Simulation summary

When SrMnSeO6 [No. 149] is calculated with r²SCAN+U, the bulk modulus is 118 GPa. We ran r²SCAN on Fe2CoAl2B2 [No. 65] and found that its bulk modulus is 196 GPa.